Computed values

AlGaLaZn₂, (100)-oriented film, ~10 Å slab cut parallel to {100} of the tetragonal parent structure, with Pb occupying the outermost Al sites | r2SCAN meta-GGA | electron work function: 3.86 eV
GeSe₂Te₃Y₆ [C2/m, No. 12], (010)-oriented surface, slab thickness = 18.6 Å | DFT (PBEsol) | electron work function: 2.90 eV
Ni₂RhSc₃Sn₃, (10-10)-oriented film, ~13 Å thick, indexed on the ordered crystal's axes, outermost Sc replaced by Y | DFT (PBEsol) | electron work function: 3.42 eV
VW, (001)-oriented film, ~9 Å thick ({110} of the parent cubic lattice), outermost V replaced by Cr | DFT (PBEsol) | electron work function: 4.77 eV
Y2HfN3 [I4/mmm], (001) surface, 14.1 Å film | r2SCAN+SOC | electron work function: 2.22 eV
CNb₂Se₂ [P-3m1, No. 164], two-dimensional crystal, 2-layer | GAM | electron work function: 4.85 eV
ordered Zr₀.₂₅Ti₀.₇₅Te₂ [R-3m, No. 166], two-dimensional crystal, 2-layer | r2SCAN meta-GGA | electron work function: 4.99 eV
CoPt [P4/nmm, No. 129], (001)-oriented surface, slab thickness = 14.4 Å | DFT-LDA | electron work function: 5.64 eV
Fe₄MoTa, (10-10)-oriented film, ≈8 Å thick, Fe → Mn substitution at the outermost Fe sites | r2SCAN meta-GGA (remark: doubtful) | electron work function: 4.37 eV
Mg7In2 [P-31m], (11-20) surface, 11.0 Å film | r2SCAN meta-GGA | electron work function: 3.64 eV
Al₂CoNi₂ [R-3m, No. 166], (0001)-oriented surface, slab thickness = 9.7 Å | HSE06 hybrid DFT (remark: doubtful) | electron work function: 4.29 eV
Ba₄InZn₂ [R-3m, No. 166], (10-11)-oriented surface, slab thickness = 9.8 Å | r2SCAN meta-GGA | electron work function: 2.15 eV
Co₄CuSc₅ [P4/mmm, No. 123], (110)-oriented surface, slab thickness = 8.7 Å | HSE12s | electron work function: 3.48 eV
Au₃Ca₂Y [Cmmm, No. 65], (010)-oriented surface, slab thickness = 7.6 Å | DFT (PBEsol) | electron work function: 2.95 eV
Ag4TeSe5 [I4/m], (110) surface, 18.5 Å film | rMS-RPBEl | electron work function: 4.67 eV
BaMgCu2 [P63/mmc], (10-10) surface, 7.8 Å film | HSE12 | electron work function: 2.84 eV
AgMgSr₆ [I4/mmm, No. 139], (100)-oriented surface, slab thickness = 14.3 Å | r2SCAN meta-GGA | electron work function: 2.66 eV
CHf₃Si [Cmcm, No. 63], (110)-oriented surface, slab thickness = 13.0 Å | r2SCAN meta-GGA | electron work function: 3.59 eV
Ag₂Br₆Rh [P-31m, No. 162], two-dimensional crystal, number of layers: 1 | HSE06+D3(BJ) | electron work function: 6.98 eV
Sr2PdCuAs4, (110) film, about 8 Å thick (on the ordered crystal's own axes), with Pt for the outermost Pd | DFT (PBEsol) | electron work function: 3.81 eV
BCo₆Hf₂, (111)-oriented film, ~9 Å thick, indexed on the ordered crystal's axes, outermost Co replaced by Fe | r2SCAN meta-GGA | electron work function: 4.69 eV
Ag₃In₂La [P6₃/mmc, No. 194], (10-10)-oriented surface, slab thickness = 8.3 Å | vdW-DF3-opt1 | electron work function: 4.25 eV
AsTiV [P4/nmm, No. 129], (100)-oriented surface, slab thickness = 10.6 Å | r2SCAN+D3(BJ)+SOC | electron work function: 3.98 eV
MgZrSb, (001) film, about 7 Å thick (on the ordered crystal's own axes), with Zn for the outermost Mg | r2SCAN meta-GGA | electron work function: 4.33 eV
IrAg2CuAl4 [P3m1], (11-20) surface, 4.2 Å film | DFT (PBEsol) | electron work function: 4.53 eV
RuSiTa [P2₁/m, No. 11], (010)-oriented surface, slab thickness = 3.7 Å | r2SCAN+SOC | electron work function: 4.49 eV
CuGe₂SrZn, (100)-oriented film, ~9 Å thick, indexed on the ordered crystal's axes, outermost Zn replaced by Ag | DFT (PBEsol) | electron work function: 3.84 eV
Sr5Mg, (10-10) film, about 12 Å thick ({11-20} on the underlying hexagonal axes), with Ca for the outermost Sr | HSE06 hybrid DFT | electron work function: 2.57 eV
Au2Ag3Zn6, (001) film, about 10 Å thick (on the ordered crystal's own axes), with Pt for the outermost Au | r2SCAN meta-GGA | electron work function: 4.65 eV
AuIn2 [Fm-3m], (311) surface, 11.8 Å film | MGGAC | electron work function: 4.49 eV
AlIrLiNb [F-43m, No. 216], (110)-oriented surface, slab thickness = 10.8 Å | vdW-DF-C09 | electron work function: 3.39 eV
CuNi [I4₁/amd, No. 141], (001)-oriented surface, slab thickness = 15.7 Å | AM05 | electron work function: 4.75 eV